MoF₆ on the (110) surface of molybdenum precovered with 10.7 hydrogen atoms per nm², surface cell area 1.12 nm² by rev-vdW-DF2 (remark: a bond is so stretched that an adsorbate may be little more than its pieces; an adsorbed state may be short-lived; a ligand has nearly left the adsorbed molecule) -> shortest bond between an Mo atom of the adsorbate and an Mo atom of the surface 2.65 Å, shortest F–Mo bond length between adsorbate and surface 2.12 Å, longest intra-adsorbate Mo-F bond length 2.39 Å